Crystal, Symmetry, System, Method, Result
β-Li3PO4, Pmn21, "-3% uniaxial strain along [100], other dimensions held", LDA, "strain energy per atom 3.817 meV per atom; σ (uniaxial, tension positive) -4.610 GPa"
C2I4O2Pt2, C2/c, (010)-plane biaxial strain: -0.8%, r2SCAN+D3(BJ), strain energy per atom 0.127 meV per atom; average in-plane stress (tensile positive) -0.088 GPa
geikielite (MgTiO3), R-3, "[0001] axis strained by -4.5%, remaining dimensions unchanged", SevenNet-l3i5+D3(BJ) (machine-learned potential), "strain energy per atom 17.26 meV per atom; σ (uniaxial, tension positive) -12.22 GPa"
Pt3S2Te2Se2, -, "nanosheet, ε_biax = -1% in plane", PBEsol, strain energy per atom 2.637 meV per atom; mean in-plane stress (σxx + σyy)/2 (negative in compression) -0.950 N/m
In3AlN3As, Pm, (100)-plane biaxial strain: -1.2%, PET-OMat-S+D3(BJ) (machine-learned potential), strain energy per atom 3.599 meV per atom; average in-plane stress (tensile positive) -2.779 GPa
NaBaLaBr6, P3, (0001)-plane biaxial strain: -1%, PBEsol, strain energy per atom 0.753 meV per atom; average in-plane stress (tensile positive) -0.395 GPa
Na2AuGaF6, C2/m, (100)-plane biaxial strain: +1%, PBEsol, strain energy per atom 0.109 meV per atom; average in-plane stress (tensile positive) 0.453 GPa
Sc2Hg3Sb4, P-43m, +2.4% [110] uniaxial strain, PET-MAD-S 1.6 (machine-learned potential), "strain energy per atom 2.631 meV per atom; σ (uniaxial, tension positive) 1.010 GPa"
Cs2PdHgBr6, I4/mmm, -1% uniaxial strain along [100], PBEsol, "strain energy per atom 0.166 meV per atom; σ (uniaxial, tension positive) -0.162 GPa"
IrCu4Ag, P3m1, "[11-20] axis strained by +3%, remaining dimensions unchanged", HISS, "strain energy per atom 7.252 meV per atom; σ (uniaxial, tension positive) 6.124 GPa"
hexagonal WSi2, P6222, +1.6% uniaxial strain along [1-100], PET-MAD-S 1.6 (machine-learned potential), "strain energy per atom 3.945 meV per atom; σ (uniaxial, tension positive) 5.792 GPa"
Hf6CN2, P-31m, -1% biaxial strain in the (10-10) plane, SevenNet-0 (machine-learned potential), strain energy per atom 2.885 meV per atom; average in-plane stress (tensile positive) -2.971 GPa
Fe7Al, I4/mmm, (001)-plane biaxial strain: +2.4%, LDA, strain energy per atom 9.396 meV per atom; average in-plane stress (tensile positive) 5.702 GPa
Cd3HgS4, Amm2, "+1.5% biaxial strain in the (010) plane, other dimensions held", Stillinger-Weber (force field), strain energy per atom 6.102 meV per atom; average in-plane stress (tensile positive) 2.292 GPa
Cu2GaAlO4, P-3m1, (0001)-plane biaxial strain: +0.8%, optB88-vdW, strain energy per atom 1.086 meV per atom; average in-plane stress (tensile positive) 2.389 GPa
Sc2CI2, P-3m1, (0001)-plane biaxial strain: -1%, rev-vdW-DF2, strain energy per atom 2.312 meV per atom; average in-plane stress (tensile positive) -1.523 GPa